Calculated properties

Crystal & System & Theory & Remark & Result \\
\hline
bare NiAl (110) substrate & surface Ni atom (bonded to 6 Al and 3 Ni, and to C of the adsorbate; 0.1 Å below the adsorbate-free surface's top heavy atom; one of 2 alike) beside reacted Cr(CO)6 (split into C5CrO5 (on Al and Ni) and CO (on Ni)), coverage 1.08 per nm² & RPBE ΔSCF on r2SCAN+rVV10 geometries & its lab check passed, but had no case like this; other products may be lower & Ni 2p3/2 core-level binding energy (CLBE, Fermi-level reference, aligned to one measured peak) 852.93 eV; Ni 2p3/2 BE shift from the substrate signal 0.05 eV \\
pristine NiSi(010) in the Pnma setting with b as the smallest lattice parameter & surface Ni atom (bonded to 4 Si, and to Cl of the adsorbate; 0.3 Å above the adsorbate-free surface's top heavy atom) beside intact adsorbed HfCl4, coverage 0.89 per nm² & RPBE ΔSCF on r2SCAN+rVV10 geometries & its lab check passed, but had no case like this; the thin slab distorts; the surface is metastable, as it has a lower form; its calibration, in a metal, may not carry over & Ni 2p3/2 core-level binding energy (CLBE, Fermi-level reference, aligned to one measured peak) 852.86 eV \\